We ran optPBE-vdW on a film, in (100) orientation, of BaAg2Ge2 (around 9 Å in thickness) and found that its vacuum work function is 3.9 eV.
When zirconium at the bismuth position (Zr_Bi) in rhombohedral double perovskite Ba2BiTaO6 (1 out of 4) is calculated with r2SCAN, the substitutional energy is -5.2 eV.
We ran HSE06 on the (10-10) surface of MgYSc2Zn4 (space group R-3m) (5.4 Å film) and found that its computed bandgap energy is 0.0 eV.
We ran N12 on a neutral sodium self-interstitial (Na_i) in NaCuClI (space group P3m1) (36-atom host supercell, chemical potentials taken from the elemental phases) (remark: doubtful: it includes the strain energy of another functional's geometry) and found that its defect formation enthalpy ΔHf is 0.8 eV.
When arsenic at the germanium position (As_Ge) (next to 1 C) in Ge5Si9C2 (space group Pmm2) (1 out of 20) is calculated with PET-OMat-S (machine-learned potential), the substitutional energy is 0.3 eV.
When the (110) surface of ZrRuIrAl (space group F-43m) (4.4 Å thick) is calculated with SG4, the vacuum work function is 4.1 eV.
When platinum at the palladium position (Pt_Pd) in Hf2PdAg3 (space group P4mm) (1 out of 4) is calculated with GAM (remark: doubtful: it includes the strain energy of another functional's geometry), the substitutional energy is -0.6 eV.
We ran PBEsol on a neutral vacancy on the niobium sublattice (V_Nb) (14-fold site) in Nb6CP2 (space group C2/m) (27-atom host supercell) and found that its D(E) averaged from about 0.4 eV below to about 0.4 eV above EF is 0.491 states/eV per atom.
When the (11-20) surface of Ir7Rh2 (space group P-31m) (4.7 Å film) is calculated with HSE06, the computed bandgap energy is 0.0 eV.
When the (111) surface of Ti3Te (space group Pm-3m) (14.1 Å thick) is calculated with r2SCAN, the specific surface energy is 1.3 J m-2.
We ran PBEsol+DMFT on CaV2B6 (space group Immm) and found that its largest local d moment surviving at long times in the paramagnet is 0.143 μB, its largest instantaneous d-electron local moment is 1.759 μB and its effective mass enhancement is 1.142.
We ran optPBE-vdW on the (110) surface of Ga2SiSe (space group I-42d) (6.0 Å film) and found that its ionization energy is 5.2 eV.
We ran PBEsol+DMFT on Sc4Mn4SiGe3 (space group Pm) (remark: not the ground state) and found that its largest local d moment surviving at long times in the paramagnet is 3.179 μB and its largest instantaneous d-electron local moment is 3.420 μB.
We ran r2SCAN on CaPb2Te3 (space group Immm) and found that its directionally averaged hole effective mass (harmonic mean) is 0.183 m_0.
When rhenium at the tantalum position (Re_Ta) (site 3 of 3) in 4H(a)-tantalum(IV) selenide (1 out of 12) is calculated with r2SCAN, the D(E) averaged from about 0.4 eV below to about 0.4 eV above EF is 0.584 states/eV per atom.
We ran HSEsol on Zr4Ir3Co (space group Pm) and found that its D(E) averaged from about 0.4 eV below to about 0.4 eV above EF is 0.468 states/eV per atom.